Simulation summary

compound & space group & case & functional & harmonic mean of the directional hole effective masses [m0] \\
\hline
monoclinic YSc$_{6}$InN$_{8}$ & C2/m & - & GGA-PBEsol & 0.370 \\
orthorhombic AgCuO & Cmcm & ε$_{biax}$ = +1.5% in the (100) plane & PBE+D3(BJ) & 0.895 \\